{"compound": "(100)-oriented Hf2CI2 surface", "space_group": "P2_1/m, No. 11", "method": "r2SCAN+rVV10", "work function [eV]": 3.91}
{"compound": "Pb4Al2O7", "space_group": "P-3, No. 147", "method": "DFT-HSE06", "calculated direct gap Eg^dir [eV]": 3.57}